Computed values

Formula & Symmetry & Theory & Remark & Density of states within about 0.4 eV of the Fermi level [states/eV per atom] \\
\hline
ordered Ba$_{0.5}$Sr$_{0.5}$CrO$_3$ & Fm$\bar{3}$m & PBEsol & doubtful & 0.553 \\
NbTe$_{4}$W & P$\bar{6}$m2 & LDA & doubtful: the average over energy may be far from the value at the Fermi level itself, and can even change the other way & 0.471 \\